{"compound": "interface of Ba0.5Pb0.5Zr0.5Sn0.5O3 with PbZrO3 on Ba0.5Pb0.5Zr0.5Sn0.5O3(001)", "method": "a dielectric-dependent hybrid + spin-orbit coupling", "hole barrier from the first layer into the second [eV]": -0.568, "calculated first layer's gap [eV]": 4.588, "calculated second layer's gap [eV]": 3.485}
{"compound": "AgInSe2 (103)/hexagonal MoS2 (0001)", "method": "r2SCAN+rVV10", "work of separation [J/m²]": 0.23, "shortest distance across [Å]": 3.13, "interface dipole [eV]": -0.01}
{"compound": "Ta (110)/GeS (100)", "method": "r2SCAN+rVV10", "shortest distance across [Å]": 2.40, "interface dipole [eV]": -0.19}
{"compound": "Si (001) with a LaSi overlayer, with segregated Li", "method": "r2SCAN with HSE06 band edges", "remark": "this method failed its lab check", "electron barrier [eV]": 0.27, "hole barrier [eV]": 0.85}